Calculated properties

crystal; space group; system; theory; remark; result
orthorhombic Au₃CuGa₄Sr₂; C222; Hg replacing Ga (site 1 of 3), 1 in every 12 substituted; DFT (r2SCAN); -; substitution energy 0.46 eV
Sc4AuGa3; P4/mmm; neutral Au-on-Ga antisite (site 2 of 2), 32-atom cell; HISS; -; density of states within about 0.4 eV of the Fermi level 0.382 states/eV per atom
orthorhombic MoTa₂Ti; Immm; -; hybrid DFT (HSE06); doubtful: it includes the strain energy of another functional's geometry; energy of formation -0.07 eV per atom
Fr2HCl; R-3m; -; PET-MAD-S 1.6 (machine-learned potential); -; lowest optical phonon at the zone centre (negative if imaginary) 28.61 cm⁻¹
tetragonal Ni₂PdSc₃ (110); P4/mmm; film 4.5 angstroms in thickness; DFT (r2SCAN); -; surface energy 1.30 J/m²
Ca5Ag2Cd; Fmmm; Mg substituting for Ag, 1 in 8; DFT (r2SCAN); -; density of states within about 0.4 eV of the Fermi level 0.689 states/eV per atom
2H-WSe2; P63/mmc; Ce substituting for W, 1 in 8; rVV10; -; "lattice constant a 3.431 Å; lattice constant c 13.12 Å; mean distance from the doped site to its 6 nearest neighbours 2.774 Å; change in volume per atom 4.218 %"
orthorhombic ordered Sn₀.₅Ge₀.₅O₂ (100); Pmmm; film 7.6 angstroms in thickness; DFT (r2SCAN); -; ionization potential 6.81 eV
HfSb2; P4/nmm; neutral Sb-on-Hf antisite, 24-atom cell, Sb-rich; r²SCAN+D3(BJ); -; defect formation energy 1.30 eV
tetragonal Ba₃Sn₂ (100); P4₃2₁2; film 13.1 angstroms in thickness; PBEsol+D3(BJ); -; work function 2.67 eV
InAlN2; Pmm2; Si substituting for In (site 1 of 2), 1 in 12; DFT (r2SCAN); -; substitution energy -2.00 eV
monoclinic F₄FeMg (001); C2/c; film 5.3 angstroms in thickness; DFT-PBEsol; -; electron affinity 4.12 eV
tetragonal Au₄Mn₃; I4/mmm; -; DFT (r2SCAN); not the ground state; net moment 1.84 μB per atom
rhombohedral ordered Ta₀.₅Nb₀.₅C (112̄0); R3m; film 9.3 angstroms in thickness; DFT (r2SCAN); -; work function 3.88 eV
cubic Co₂GeMn; Fm3̄m; Ru replacing Ge, 1 in every 8 substituted; DFT-PBEsol; -; "lattice constant a 5.671 Å; mean distance from the doped site to its 8 nearest neighbours 2.467 Å; change in volume per atom 0.957 %"
monoclinic CoCu₂ (001); P2/m; film 6.2 angstroms in thickness; PBEsol+DMFT; -; "largest lasting moment of a d shell in the paramagnet 1.525 μB; largest instantaneous moment of a d shell 1.800 μB; mass enhancement of the quasiparticles 5.352"